DFT results

r²SCAN gives AlN (F-43m) (in shear on (111) along [11-2], other stresses relaxed) a shortest Al-N distance (among the unstrained crystal's neighbours, at the highest stress) of 1.89 Å and a longest Al-N distance (among the unstrained crystal's neighbours, at the highest stress) of 1.92 Å.